First-principles data

According to vdW-DF2, SnCl$_{4}$ adsorbed on the bare (110) facet of Mo (coverage 0.89 per nm², reacted: split into Sn (on Mo) and 4 × Cl (on Mo), 4 Sn-Cl bonds opened) has a shortest bond length between an Sn atom of the adsorbate and an Mo atom of the surface of 2.83 Å.